Crystal; Case; Method; Remark; Result
a-SiO2 (4.1 OH/nm²); "reaction O-H* + TiBr4 → O-TiBr3* + HBr at a full inhibitor layer of (dimethylamino)trimethylsilane (bound by SiMe3(NMe2) + H* → SiC3H9* + C2H7N; 2.8 per nm²), less one molecule per cell,, supercell area of 1.45 nm²"; rev-vdW-DF2//r²SCAN+rVV10; "not checked against measurements; one patch of a glass that a learned potential made; the slab has a lower form"; "TS energy relative to separated reactants 0.40 eV; activation energy from the adsorbed state 0.84 eV; ΔE‡ shift of the TS level by the inhibitor (inhibited − uninhibited, best site on each) 0.50 eV; energy change of reaction from isolated reactants to adsorbed products -0.01 eV; reaction energy from the separated reactants to the separated products 0.28 eV"
a-HfO2 (6.7 OH/nm²); "reaction O-H* + HfCpCl3 → O-HfCl3* + CpH (HfCpCl3 = trichloro(cyclopentadienyl)hafnium) at a full inhibitor layer of butanethiol (bound by BuSH + OH* → C4H9S* + H2O; 3.3 per nm²), supercell area of 1.19 nm²"; ωB97M-V//r²SCAN+rVV10; "not checked against measurements; an unconfirmed saddle; one patch of a glass that a learned potential made"; "TS energy relative to separated reactants 0.99 eV; activation energy from the adsorbed state 2.56 eV; ΔE‡ shift of the TS level by the inhibitor (inhibited − uninhibited, best site on each) 2.13 eV"
bare Ru(0001); "reaction [C5H14NSi]* + HfCp2Me2 → Me* + [C5H14NSi]Hf(C5H5)2Me* (HfCp2Me2 = bis(cyclopentadienyl)dimethylhafnium) at a full inhibitor layer of (dimethylamino)trimethylsilane (bound by SiMe3(NMe2) → SiC5H14N* + ½ H2; 1.9 per nm²), 1.57 nm² cell"; r²SCAN+rVV10; "not checked against measurements; from a constrained structure, not a true saddle"; "TS energy relative to separated reactants 0.68 eV; activation energy from the adsorbed state 1.31 eV"
pristine TiN(100); "reaction [C2H5O]* + MoF6 → F* + [C2H5O]MoF5 at a full inhibitor layer of ethanol (bound by EtOH → C2H5O* + ½ H2; 6.7 per nm²), supercell area of 1.78 nm²"; r²SCAN+rVV10; "not checked against measurements; from a constrained structure, not a true saddle; the top may be a constrained point on the way into the layer"; TS energy relative to separated reactants -0.50 eV
clean Cu(111) surface; "reaction Ru(chd)(CO)3 → Ru(CO)3* + chd* (Ru(chd)(CO)3 = tricarbonyl(1,3-cyclohexadiene)ruthenium) at a full inhibitor layer of pyridine (bound by pyridine → C5H4N* + ½ H2; 4.7 per nm²), supercell area of 1.48 nm²"; optB88-vdW//r²SCAN+rVV10; "not checked against measurements; a surface atom is drawn up, over an unknown barrier; from a constrained structure, not a true saddle"; "TS energy relative to separated reactants 2.74 eV; activation energy from the adsorbed state 3.32 eV; ΔE‡ shift of the TS level by the inhibitor (inhibited − uninhibited, best site on each) 3.36 eV"
clean W(110) surface; "reaction HfCl4 → HfCl3* + Cl* at a full inhibitor layer of phenylphosphonic acid (bound by PhPO3H2 → PC6H6O3* + ½ H2; 2.0 per nm²), supercell area of 1.48 nm²"; r²SCAN+rVV10; not checked against measurements; "TS energy relative to separated reactants -0.86 eV; activation energy from the adsorbed state 0.66 eV; ΔE‡ shift of the TS level by the inhibitor (inhibited − uninhibited, best site on each) 2.16 eV; energy change of reaction from isolated reactants to adsorbed products -1.28 eV"
a-Al2O3 (7.2 OH/nm²); "reaction O-H* + MoO2(acac)2 → O-MoO2(acac)* + Hacac (MoO2(acac)2 = bis(acetylacetonato)dioxomolybdenum) at a full inhibitor layer of acetic acid (bound by AcOH + OH* → C2H3O2* + H2O; 5.4 per nm²), supercell area of 1.11 nm²"; HSE06-D3(BJ)//r²SCAN+rVV10; "not checked against measurements; one patch of a glass that a learned potential made; the inhibitors move aside, over an unknown barrier; the reference layer relaxed to a lower form; the slab has a lower form"; "TS energy relative to separated reactants 1.78 eV; energy change of reaction from isolated reactants to adsorbed products 1.04 eV; reaction energy from the separated reactants to the separated products 0.50 eV"